HfZrTi2N4 (space group Pmm2) by r²SCAN → volume 10.7 Å³ per atom
HfSi4C3Ge2 (space group Cm) by r²SCAN → enthalpy of formation 0.13 eV atom⁻¹